crystal, system, method, remark, total spin population on the Au atoms [electrons], total spin population on the Si atoms [electrons], total spin population on the V atoms [electrons]
c-Si, "interstitial vanadium paired with Au on a lattice site, q = -1, S = 3/2, approximately C_3v symmetry", PBEsol on HSE06 geometries, sensitive to the k-mesh, 0.00, 1.45, 1.56